HSE06 gives an O vacancy with 2 N in place of 2 O beside it near the interface of SiO2 on the polar faces of GaN (0.7 Å into the amorphous SiO2 from interface 1, the Ga face, (0001), of GaN against SiO2) (remark: one site in one model; the defect moves or rebonds away from this site; includes a wider rearrangement of the stack; this method missed its lab check) a defect transition level (+1/0) above E_V of GaN of 1.16 eV.
HISS predicts that Ge on Ga's site with added H near the interface of Al2O3 on GaN(0001) (3.5 Å into the GaN from interface 1, the Ga face, (0001), of GaN against Al2O3) (remark: one site in one model; a metastable level in HSE06; the same calculation in HSE06 missed its lab check) has a defect transition level (+1/0) above E_V of GaN of 2.11 eV.
HSE06 predicts that an N vacancy near the interface of Si3N4 on GaN(1-100) (3.5 Å into the amorphous Si3N4 from interface 2, at a site bonded to 3 Si) (remark: one site in one model; the defect moves or rebonds away from this site; this method missed its lab check) has a defect transition level (+1/-1) above E_V of GaN of 3.18 eV, an E_CBM(GaN) − ε(+1/-1) of 0.03 eV, a thermodynamic transition level ε(+1/-1) relative to the valence band maximum of amorphous Si₃N₄ of 2.23 eV and a (+1/-1) charge transition level below the CBM of amorphous Si₃N₄ of 2.21 eV.